Calculated properties

Within PBEsol on HSE06 geometries, Nb on Si's site in β-Si3N4 in P63/m (charge -1, spin 1, about Cs symmetry, nucleus: Si with 4 N at 1.66 to 1.76 Å, 3.03 Å from the atom with the most spin, mean of 2 alike) (remark: the isotropic part lacks core polarization) is found to have an A_iso(²⁹Si) of -18.0 MHz and an anisotropic ²⁹Si hyperfine constant b (A∥ = a + 2b) of -0.85 MHz.
Within DFT-HSE06, the (Ti_Al–Mg_Al) defect complex in wurtzite AlN (charge +1, spin 1/2, about Cs symmetry, nucleus: N with 4 Al at 1.89 to 1.90 Å, 2.9 Å from the atom with the most spin, mean of 2 alike) is found to have a ¹⁴N principal hyperfine coupling constant (smallest in magnitude) of -0.66 MHz, a principal component of A(¹⁴N) with the second-largest magnitude of -0.70 MHz, a ¹⁴N HFC tensor principal value of greatest magnitude of 9.05 MHz and a core spin-polarisation contribution to the ¹⁴N Fermi contact term of -3.13 MHz.
Within r²SCAN with semicore states, an O atom (bonded to 1 In, 2 Ga and 1 Zn at 1.93 to 2.38 Å) in non-crystalline In–Ga–Zn oxide with [In]:[Ga]:[Zn] = 3:2:1 (undefected host, quenched structure no. 4) (remark: such values missed their lab check; a learned potential made the glass) is found to have a ¹⁷O QCC (C_Q) of -1.22 MHz.
one Br atom on free-standing pristine graphene (where it lands) was studied in rev-vdW-DF2 on r²SCAN+rVV10 geometries (remark: the spin state depends on the k-mesh), where its total spin magnetic moment equals 0.74 μB.
Within DD-PBE0, an O vacancy in amorphous In2O3 (in cells of 150 atoms) (remark: a learned potential made the glass; not checked against measurements; leaves out sites that trap nothing; some of its traps are shallow in r2SCAN, and may ionise in a larger cell) is found to have a σ of ε(+2/0) over sites of 0.29 eV and a standard deviation over sites of the transition level ε(+2/0), including any exothermic hop at each charge of 0.18 eV.
Within r²SCAN+rVV10, layered hexagonal GaN doped with 33.3 cat% Gd, held flat (lattice-matched in plane to wurtzite (0001), biaxially strained by -1%, one SQS supercell (Ga₃₂Gd₁₆N₄₈)) (remark: not checked against measurements) is found to have an a-axis lattice parameter of 3.370 Å and a c-axis lattice constant of 5.558 Å.
The band of the C-C stretch of CH bonded to two C and Pt (mixed with the bend of CH bonded to two C and Pt; the 2nd highest in wavenumber of 3 such; 2 modes per cell) at the reacting site after the step Pt(MeCp)Me3 → Pt(MeCp)Me2* + Me* on Ru(0001) covered by a quarter monolayer of hcp-hollow O in a (2×2) structure (supercell cross-section 1.0 nm²) was studied in rev-vdW-DF2 (remark: not checked against measurements; the product may have lower forms), where its integrated IR absorption intensity per cell, polarised along the surface normal equals 1.4 km/mol.
Within r²SCAN+rVV10, one Se atom on free-standing monolayer 1H-WSe2 with two Se vacancies, one in each face and as close as they can be (where the atom lands) is found to have a guest–midplane distance of 1.83 Å, a Bader net charge Q_Se of -0.56 e, a m_Se within the PAW augmentation sphere of 0.00 μB, a smallest separation between the guest selenium and any tungsten atom of the host sheet of 2.50 Å, a maximum displacement d_max of any atom in the sheet of 0.19 Å and a total spin magnetic moment of 0.00 μB.
the second transition state in the aqueous cleavage of the Si-C bond of SiF3-CH2NH2 (a cluster model of a low-k film, as made or after a plasma) by HF2⁻ (3 further explicit waters, etchant at 1 mol/L, associative path; at this point: Si-F forms) was studied in B3LYP-D4/C-PCM, where its internuclear distance of the scissile Si–C bond to the leaving group equals 1.908 Å, its magnitude of the imaginary frequency ν‡ equals 73 cm⁻¹, its forming Si–F bond distance equals 2.862 Å and its ∠(incoming group···central atom–leaving group) equals 76 deg.
An O atom (neighbours Ga at 1.87 Å (which has 4 O), Zn at 1.92 Å (4 O), Zn at 1.97 Å (4 O), Zn at 2.06 Å (4 O)) in non-crystalline In–Ga–Zn oxide with [In]:[Ga]:[Zn] = 1:2:1 (pristine, quenched model 7, 1 eV broadening, energies calibrated against the measured ZnO peak) was studied in LAK with a full core hole on r²SCAN geometries (remark: such values missed their lab check; a learned potential made the glass), where its X-ray absorption onset E_onset at the O K edge (0.25 Mb criterion) equals 532.96 eV, its spectral centroid Ec of the oxygen K-edge absorption in the range 528 to 548 eV equals 538.44 eV and its O K-edge XAS peak position (only peak) equals 536.2 eV.
Within DFT-PBEsol, a single Hf adatom on Cu(110) (remark: the same calculation in r2SCAN+rVV10 missed its lab check on metal adatoms; the adatom is metastable, as it's lower once it enters or rearranges the surface; the adatom is partly embedded, or the surface buckles under it) is found to have an adsorption energy relative to the free atom (negative = bound) of -5.951 eV.
Within BEEF-vdW + harmonic transition-state theory on rescaled rev-vdW-DF2 geometries and vibrations, S out-diffusion at the Nb(110) surface (1.6 sulfur atoms per square nanometer, reaching the best surface site from the best buried site no deeper than 2.15 Å) (remark: not checked against measurements; a host atom moved far off its site) is found to have a log₁₀[k(200 °C)/s⁻¹] of 10.7, a log₁₀[k(300 °C)/s⁻¹] of 11.1 and a log₁₀[k(400 °C)/s⁻¹] of 11.4.
the breaking of the Si-O bond in Si(OH)F₂-OH with HF₂⁻ as the aqueous etching species (3 additional explicit H₂O, etchant at 1 mol L⁻¹, associative reaction path) was studied in LC-ωPBE-D3(BJ)/SMD//B3LYP-D4 (remark: this method missed its lab check), where its TS3 free energy vs. free reactants (Si-O bond rupture, 25 °C) equals 30.1 kJ mol⁻¹ and its ΔG of the product complex vs. separated reactants (25 °C) equals -14.9 kJ mol⁻¹.
The reaction O-H* + GeF4 → O-GeF3* + HF (first ligand exchange) on hydroxylated α-Al₂O₃(0001) with 15.3 bridging OH per nm² (slab area 1.37 nm² per cell) was studied in transition-state theory on r²SCAN+rVV10 (remark: this method missed its lab check on barriers; the products lie above the transition state), where its lg(k/s⁻¹) from an intermediate at 100 °C equals 6.2, its lg(k/s⁻¹) from an intermediate at 200 °C equals 7.6, its lg(k/s⁻¹) from an intermediate at 300 °C equals 8.6 and its lg(k/s⁻¹) from an intermediate at 400 °C equals 9.2.
Within LAK ΔSCF on r²SCAN geometries, the O atom (of those within 4 Å) whose 1s level changes most at an O vacancy holding one H (charge -1; with two electrons trapped on metals) in amorphous indium zinc oxide with an atomic In:Zn ratio of 1:3 (remark: not checked against measurements; a learned potential made the glass; most sites may ionize in a larger cell; some sites aren't minima in HSE06; some sites include a lasting rearrangement of the glass; most sites are probably less stable than at charge +1) is found to have a 1σ spread of the O 1s core-level binding-energy shift over 27 sites of 0.57 eV.
Al on Hf's site next to In on Hf's site in monoclinic HfO2 in P21/c (charge -1, spin 1/2, about C1 symmetry, nucleus: Hf with 7 O at 2.07 to 2.21 Å, 3.13 Å from the atom with the most spin) was studied in DFT-HSE06 (remark: this charge is never the stable one; the isotropic part lacks core polarization), where its ¹⁷⁷Hf A-tensor eigenvalue of smallest magnitude equals -7.19 MHz, its intermediate-magnitude principal value of the ¹⁷⁷Hf hyperfine tensor equals -7.45 MHz and its principal component of A(¹⁷⁷Hf) with the largest absolute value equals -8.27 MHz.
Within r²SCAN molecular dynamics, the recoil ejection of F from the surface of H-passivated Si(100)-2×1 (one H on every dimer atom) after an uptake of 2.5 HF/nm² (5.077 eV primary knock-on atom F in the topmost position, 1 F–Si bond to the slab, directed along the normal toward vacuum, 1.18 nm² cell, 0 K, one simulation) (remark: may be off, as the trajectory didn't conserve energy well) is found to have a rise in potential energy 7.81 fs into the simulation of 1.12 eV, a rise in potential energy 16.73 fs into the simulation of 2.33 eV, a rise in potential energy 51.23 fs into the simulation of 3.19 eV, a rise in potential energy 67.73 fs into the simulation of 3.33 eV, a rise in potential energy 148.73 fs into the simulation of 2.80 eV and a rise in potential energy 282.23 fs into the simulation of 3.80 eV.
An O atom (bonded to 1 In, 1 Ga and 2 Zn; 3.07 Å from the defect) at an O vacancy (charge 0; the missing O was bonded to 2 Ga and 1 Zn; nearest metals Ga at 1.6 Å, Ga at 1.7 Å, Zn at 2.7 Å, Ga at 3.4 Å and Zn at 3.5 Å) in amorphous In-Ga-Zn oxide (In:Ga:Zn = 2:3:1) was studied in LAK on r²SCAN geometries (remark: such values missed their lab check; a learned potential made the glass), where its ¹⁷O QCC (C_Q) equals 1.74 MHz.
The (V_Ga–Si_Ga) defect complex in ZB GaAs (charge 0, spin 1, about C1 symmetry, nucleus: As with 3 Ga at 2.44 to 2.46 Å, 3.91 Å from the atom with the most spin) was studied in DFT-HSE06 (remark: the ground state is unsure; the isotropic part lacks core polarization; in a test radical the isotropic part was over 25% off the all-electron value), where its isotropic hyperfine coupling to arsenic-75 equals 180 MHz and its ⁷⁵As dipolar hyperfine coupling A_dip (A∥ = A_iso + 2A_dip) equals 83.2 MHz.
Within DFT-r2SCAN, K diffusion via vacancies in Ta in Im3̄m, #229 (occupying the Ta lattice site, associated with a missing Ta atom) (remark: not checked against measurements) is found to have a barrier to long-range 3D migration of 1.49 eV and a maximum saddle-point energy of the dopant-moving jumps, with the lowest dopant–vacancy pair as zero of 1.49 eV.
Within DFT-HSE06, interstitial oxygen near the interface between amorphous HfO₂ and the underlying amorphous Al₂O₃ (in a-HfO₂ 1.8 Å from interface 1, nearest neighbours 2 Al + 1 O when q = +2, 4 Al when q = -2, EF set at the a-HfO₂ valence-band edge, reference O₂ molecules) (remark: one site in one model; its depth differs with its charge; not checked against measurements) is found to have an E_form(q = +1) of 0.36 eV.
wurtzite-structure AlN with 6.25% cation-site occupancy by silicon and 2.08% charge-compensating metal-site vacancies ((0001) film, +3% biaxial strain, one Al₄₄Si₃N₄₈ SQS, lowest-barrier unconstrained switching path found, 48 f.u.) was studied in r²SCAN+rVV10, where its V/N_cation at the transition state equals 21.58 Å³, its c/a at the transition state equals 1.539 and its calculated band gap Eg (at the transition state) equals 3.21 eV.
A Cu_Sb center in orthorhombic Sb₂Se₃ in Pnma, #62 (substitutional on Wyckoff letter c (multiplicity 4), selenium coordination number 5, mean neighbour distance 2.84 Å) was studied in G0W0@r²SCAN + r²SCAN+rVV10 relaxation energies (remark: a charge may not be stable; less sure for a partly filled d or f shell; not converged with the cell's size; not checked against measurements), where its (−2/−1) level relative to the valence band maximum equals 0.43 eV.
A C atom (in C2H6ClSi; bonded to 3 H and Si; one of 2 alike) of reacted SiMe3Cl (split into C2H6ClSi (on C) and CH3 (on C)) on clean diamond C(100)(2×1), symmetric-dimer reconstruction (at a coverage of 0.99/nm²) was studied in PBEsol ΔSCF on r²SCAN+rVV10 geometries (remark: its lab check passed, but had no case like this; other products may be lower), where its C 1s BE (vs. E_vac of the adsorbate-free surface, one-point calibration to experiment) equals 289.46 eV and its XPS chemical shift of C 1s from the substrate component equals -1.60 eV.
HF-mediated Nb–O bond scission in the Nb₂O₅ model cluster NbO(OH)₂-ONbO(OH)₂ in water (3 additional explicit water molecules, 1 M etchant, pathway in which the metal first binds the incoming group) was studied in PBE0-D3(BJ)/SMD//B3LYP-D4 (remark: this method missed its lab check; includes the metal's uptake of water; the metal may hold too few waters; forms with a further bridge, which can be much lower, were left out), where its Gibbs free energy of the reactant complex relative to the separated reactants at 25 °C equals -10.2 kJ mol⁻¹, its ΔG‡(TS1) vs. separated reactants (Nb–F formation + H transfer, 25 °C) equals 0.2 kJ mol⁻¹, its ΔG(separated reactants → intermediate) at 25 °C, with the bond still intact and a new ligand other than water on the metal equals -37.1 kJ mol⁻¹, its free energy of the second transition state (Nb–O bond breaking) relative to the isolated reactants at 25 °C equals -8.5 kJ mol⁻¹ and its ΔG of the product complex vs. separated reactants (25 °C) equals -19.7 kJ mol⁻¹.
Within DFT-r2SCAN, a Ga vacancy near the interface of pseudomorphic Al0.5Ga0.5N on GaN(0001) (1.6 Å into the GaN from interface 2, the N face, (000-1), of GaN against Al0.5Ga0.5N, at a site bonded to 4 N) (remark: one site in one model; the defect moves or rebonds away from this site; a broken-symmetry spin state; the same calculation in HSE06 missed its lab check) is found to have an effective electron correlation energy, U_eff, of the defect in charge state +1 of 0.17 eV.
Within RPBE on r²SCAN geometries, Pd diffusion via vacancies in Rh-Al compound RhAl in Pm3̄m, #221 (at a Rh lattice site with a paired Rh vacancy, rich limits bounded by the pure elements or by spontaneously forming vacancies, no competing compounds included) (remark: the same calculation in r2SCAN missed its lab check; an upper bound; diffusion in real samples may be far faster) is found to have an activation energy of diffusion with equilibrium vacancies, Rh-rich of 4.60 eV and an activation energy of diffusion with equilibrium vacancies, Al-rich of 3.01 eV.
Within DFT-r2SCAN, an O vacancy with added H and F near the interface of SiO2 on Si(001) (model 2) (0.8 Å into the Si from interface 1) (remark: one site in one model; this method missed its lab check) is found to have a Si-H bond length, charge state 0 of 1.495 Å, a harmonic Si-H stretch wavenumber, charge state 0 of 2154 cm⁻¹, an anharmonic Si-H stretch wavenumber, charge state 0 of 2089 cm⁻¹, a harmonic ν̃(Si–D) for defect charge 0 of 1550 cm⁻¹ and an anharmonically corrected Si-D stretch wavenumber for charge state 0 of 1516 cm⁻¹.
Within r²SCAN on r²SCAN+rVV10 geometries, a surface Ga atom (bonded to 3 O, and to N of the adsorbate; 0.2 Å below the adsorbate-free surface's top heavy atom; one of 2 alike) beside the adsorbed product of the step Hf(NMe2)4 → Hf(NMe2)3* + NMe2* on bare β-Ga2O3(010) (coverage 0.73 per nm²) (remark: the surface is metastable, as it has a lower form; the product may have lower forms) is found to have a Bader charge on Ga in the ground state of 1.81 e and a final-state partial charge on Ga from Bader analysis, including the charge of the core hole of 2.15 e.
AlHI₂* on Al-terminated D0₂₃ (tI16) ZrAl₃(110) was studied in rev-vdW-DF2 (remark: this method missed its lab check), where its ΔE_ads (negative for stable adsorption) equals -2.57 eV and its ΔEf (vs. Al(s), HI(g), H₂(g)) equals -4.00 eV.
Within r²SCAN+rVV10, wurtzite Ga₀.₆₇Sc₀.₃₃N(0001) sandwiched between short-circuited Zr-terminated ZrB₂(0001) electrodes (8 cation planes thick, ordered alloy with zigzag chains of the rarer cation, AlB2-type ZrB2 strained to fit the film, single domain, at the interface that the polarization points away from) (remark: not checked against measurements; an interface reacted) is found to have an areal number density of film N to electrode Zr contacts of 31.7 per nm², a shortest N(film)–Zr(electrode) distance of 2.46 Å, a mean separation of film N and electrode Zr atoms in contact across the interface of 2.53 Å, an areal number density of film Ga to electrode Zr contacts of 21.1 per nm², a shortest Ga(film)–Zr(electrode) distance of 3.04 Å and a mean separation of film Ga and electrode Zr atoms in contact across the interface of 3.06 Å.
Within RPBE//rev-vdW-DF2, the reaction OH* → H* + O* on Ru/Si-terminated CsCl-type RuSi(110) precovered with 13.4 O per nm² (cell cross-section 0.97 nm^2) (remark: the layer has a lower arrangement that the search missed; the barrier may be too high, as the path starts above the reactants' lowest state; the surface itself rearranges; counts from the reactant's rearranged layer; the top may be too high, as its layer is in a higher form than the reactant's; may include a further rebuilding of the surface) is found to have a TS energy shift, covered minus clean surface, gas-referenced of 0.23 eV.